DFT results

[HSE06] monoclinic zirconia, yttrium-titanium pair (Y(Zr)–Ti(Zr)), charge 0, spin 1/2, about C1 symmetry, nucleus: Zr with 7 O at 2.01 to 2.35 Å, 2.19 Å from the atom with the most spin (remark: a lower, rearranged state exists; the isotropic part lacks core polarization): axial ⁹¹Zr hyperfine coupling b (A∥ = a + 2b) = -0.72 MHz